Computed values

With DFT (PBEsol), we obtain for La2Ag3AuSi4 (space group No. 21) (pressure: 4.5 GPa) a lowest ω_opt(Γ) (< 0 if imaginary) of 80.44 cm-1. With DFT (PBEsol), we obtain for Ti2CoGa (space group F-43m) a lowest ω_opt(Γ) (< 0 if imaginary) of 167.9 cm-1. Calculations on Hf2CrMn3 (space group R-3m) with r2SCAN meta-GGA (remark: doubtful) yield a lowest ω_opt(Γ) (< 0 if imaginary) of 138.9 cm-1. With r2SCAN meta-GGA, we obtain for La3AuS6 (space group No. 2) (-3.6% biaxial strain parallel to (001)) a lowest ω_opt(Γ) (< 0 if imaginary) of 44.28 cm-1. Calculations on B4P3N (space group No. 44) with DFT-LDA yield a lowest ω_opt(Γ) (< 0 if imaginary) of -43.96 cm-1. With B3LYP, we obtain for CsKPdGe2 (space group No. 187) (+2% biaxial strain in (10-10), no Poisson relaxation) a lowest ω_opt(Γ) (< 0 if imaginary) of 17.54 cm-1. With rVV10, we obtain for PbCdSe2 (space group P3m1) a lowest ω_opt(Γ) (< 0 if imaginary) of 15.39 cm-1. Calculations on Li3NbO4 (space group No. 139) (pressure: 6 GPa) with DFT (PBEsol) yield a lowest ω_opt(Γ) (< 0 if imaginary) of 17.48 cm-1. Calculations on GaAl2N3 (space group No. 36) with DFT (PBEsol) yield a lowest ω_opt(Γ) (< 0 if imaginary) of 174.0 cm-1, a mean κ_lat (T = 300 K) of 102.5 W/m-K and an isotropic average of the lattice thermal conductivity tensor at 300 K in the absence of isotopic disorder of 106.3 W/m-K. Calculations on HfFeIrIn (space group No. 216) (+2.4% biaxial strain parallel to (110)) with PET-MAD-S 1.6 (machine-learned potential) yield a lowest ω_opt(Γ) (< 0 if imaginary) of 145.9 cm-1. Calculations on In2BPSb2 (space group No. 119) with PET-OMAD-S (machine-learned potential) yield a lowest ω_opt(Γ) (< 0 if imaginary) of 50.79 cm-1. Calculations on LaAg2Al2 (space group No. 139) (pressure: 6 GPa) with DFT (PBEsol) yield a lowest ω_opt(Γ) (< 0 if imaginary) of 68.11 cm-1. With SevenNet-l3i5 (machine-learned potential), we obtain for La2PtPdP2 (space group No. 187) a lowest ω_opt(Γ) (< 0 if imaginary) of 62.39 cm-1. Calculations on SrOBr (space group No. 12) (pressure: 1.5 GPa) with PET-MAD-S 1.6+D3(BJ) (machine-learned potential) yield a lowest ω_opt(Γ) (< 0 if imaginary) of 69.73 cm-1. With DFT (PBEsol), we obtain for ZnCd4S2Se3 (space group R3m) a lowest ω_opt(Γ) (< 0 if imaginary) of 25.29 cm-1. Calculations on ordered GaAs0.8Sb0.2 (space group No. 119) with PET-OMat-S (machine-learned potential) yield a lowest ω_opt(Γ) (< 0 if imaginary) of 50.81 cm-1, a mean κ_lat (T = 300 K) of 16.64 W/m-K, a phonon thermal conductivity κph in the plane normal to c at 300 K of 19.10 W/m-K and an isotropic average of the lattice thermal conductivity tensor at 300 K in the absence of isotopic disorder of 16.90 W/m-K. Calculations on Hg4STe3 (space group P3m1) with Stillinger-Weber (force field) yield a lowest ω_opt(Γ) (< 0 if imaginary) of 26.81 cm-1. Calculations on Na2GeN2 (space group I4/mmm) (-1.5% biaxial strain in the (100) plane) with HSEsol yield a lowest ω_opt(Γ) (< 0 if imaginary) of 80.60 cm-1. Calculations on Ag2HgSnS4 (space group I-42m) (+1% uniaxial strain along [001], other dimensions held) with r2SCAN meta-GGA yield a lowest ω_opt(Γ) (< 0 if imaginary) of 25.17 cm-1. With r2SCAN meta-GGA, we obtain for MgCdSnS3 (space group No. 156) (+1% biaxial strain in (11-20), no Poisson relaxation) a lowest ω_opt(Γ) (< 0 if imaginary) of 47.53 cm-1. Calculations on Be3CdSeTe3 (space group No. 160) with DFT (PBEsol) yield a lowest ω_opt(Γ) (< 0 if imaginary) of 32.13 cm-1. In experiments on unstrained BaO2 (I4/mmm), the refractive index is 1.85 (at 589 nm, greatest principal value). With r2SCAN+D3(BJ)-ATM, we obtain for tetragonal BaO2 (space group No. 139) (+0.75% [001] uniaxial strain) a lowest ω_opt(Γ) (< 0 if imaginary) of 171.4 cm-1, a one-third of the trace of the high-frequency dielectric tensor of 3.354, a n∞ (orientational average) of 1.831 and a signed birefringence (nε − nω) of 0.062. Calculations on Bi2Te3 (space group P21/m) with WC yield a lowest ω_opt(Γ) (< 0 if imaginary) of 33.75 cm-1. Calculations on NaLi2As (space group No. 225) with DFT (PBEsol) yield a lowest ω_opt(Γ) (< 0 if imaginary) of 156.2 cm-1, a one-third of the trace of the high-frequency dielectric tensor of 7.945, a n∞ (orientational average) of 2.819 and a signed birefringence (nε − nω) of 0.000. With DFT (PBEsol), we obtain for SrZn2F6 (space group C2/m) (+2.4% biaxial strain in the (001) plane, other dimensions held) a lowest ω_opt(Γ) (< 0 if imaginary) of 72.64 cm-1, a one-third of the trace of the high-frequency dielectric tensor of 2.254 and a n∞ (orientational average) of 1.501. With HSE06 hybrid DFT, we obtain for Ba3SrTa2O9 (space group P-3m1) (+2.4% biaxial strain in the (10-10) plane, other dimensions held) a lowest ω_opt(Γ) (< 0 if imaginary) of -82.38 cm-1. With DFT (PBEsol), we obtain for Cd5SnS4Se2 (space group No. 164) a lowest ω_opt(Γ) (< 0 if imaginary) of 38.12 cm-1. With r2SCAN+D3(BJ), we obtain for Na2PtI6 (space group No. 148) (ε = +3% along [11-20], all other strain components zero) a lowest ω_opt(Γ) (< 0 if imaginary) of 32.57 cm-1. With PET-OMAD-S (machine-learned potential), we obtain for hexagonal diamond Si (space group P63/mmc) a lowest ω_opt(Γ) (< 0 if imaginary) of 84.49 cm-1. Calculations on LaZrSbO6 (space group No. 149) with r2SCAN+D3(BJ)-ATM yield a lowest ω_opt(Γ) (< 0 if imaginary) of 93.26 cm-1, a one-third of the trace of the high-frequency dielectric tensor of 3.892, a n∞ (orientational average) of 1.973 and a signed birefringence (nε − nω) of -0.137. Calculations on Hf2TiTe6 (space group P-3m1) (-1% biaxial strain in the (0001) plane) with r2SCAN+D3(BJ) yield a lowest ω_opt(Γ) (< 0 if imaginary) of 18.64 cm-1. Calculations on TiWAl (space group No. 63) with DFT (PBEsol) yield a lowest ω_opt(Γ) (< 0 if imaginary) of 91.27 cm-1, a λ of 0.537 and a mean free path le of conduction electrons at 300 K of 4.250 nm.